IrKS2 (P-3m1) by GGA-PBEsol => lowest ω_opt(Γ) (< 0 if imaginary) 98.26 cm-1, average ε_∞ 8.827, orientationally averaged refractive index in the long-wavelength limit 2.971
MoRuTi2N4 (P-6m2) by PET-OMAD-S (machine-learned potential) => lowest ω_opt(Γ) (< 0 if imaginary) -186.1 cm-1